Calculated properties

When monoclinic Al4N3P in #6 is calculated with TASK, the calculated lowest direct band-gap energy E_dir is 1.855 eV.
We ran DSH on rhombohedral S2SeZn3 in #160 and found that its calculated energy band gap is 3.27 eV.